{"compound": "intermetallic Ni₂Cu₃Al₃", "space_group": "P-62m, no. 189", "system": "Ga dopant on an Al site, 1 in every 9 substituted", "method": "DFT-HSE06", "substitution energy [eV]": 0.38}